First-principles data

Within r2SCAN on r2SCAN+rVV10 geometries, intact adsorbed SiMe3(NHSiMe3) on dried amorphous SiO2, with strained, exposed Si and 1.4 free OH per nm² (coverage 0.69 per nm²) (remark: one small patch, and a learned potential made the glass; the surface is metastable, as it has a lower form) is found to have a vacuum level (VL) shift due to the adsorbate, referenced to the adsorbate-free surface of -1.15 eV.

Within r2SCAN on r2SCAN+rVV10 geometries, reacted Sn(NMe2)4 (split into C6H18N3Sn (on Si) and C2H6N (on Si)) on (2×1)-reconstructed Si(100) surface with each dimer atom capped by one H (coverage = 0.85/nm2) (remark: other products may be lower) is found to have a vacuum level (VL) shift due to the adsorbate, referenced to the adsorbate-free surface of -0.28 eV.

The adsorbed product of the step O-H* + ZrCl4 → O-ZrCl3* + HCl on hydroxylated α-Al2O3(0001), with 15.3 bridging OH per nm² (coverage 0.73 per nm²) was studied in r2SCAN on r2SCAN+rVV10 geometries (remark: the product may have lower forms), where its vacuum level (VL) shift due to the adsorbate, referenced to the adsorbate-free surface equals 1.55 eV.

Within r2SCAN on r2SCAN+rVV10 geometries, intact adsorbed AlMe3 on bare amorphous InGaZnO4 substrate (coverage = 0.86/nm2) (remark: one small patch, and a learned potential made the glass; at best metastable, as a reacted form is lower) is found to have a vacuum level (VL) shift due to the adsorbate, referenced to the adsorbate-free surface of -0.40 eV.

Within r2SCAN on r2SCAN+rVV10 geometries, intact adsorbed GeCl4 on (0001) surface of β-Si3N4 with NH2 and NH coverages of 6.0 and 6.0 nm⁻² (coverage = 0.67/nm2) (remark: a bond of the surface opens) is found to have a vacuum level (VL) shift due to the adsorbate, referenced to the adsorbate-free surface of 1.85 eV.

Within r2SCAN on r2SCAN+rVV10 geometries, intact adsorbed H2O2 on hydroxylated m-HfO2(-111) slab with 2.3 singly coordinated and 2.3 bridge-bonded OH groups per nm² of surface (coverage = 0.76/nm2) is found to have a vacuum level (VL) shift due to the adsorbate, referenced to the adsorbate-free surface of 0.18 eV.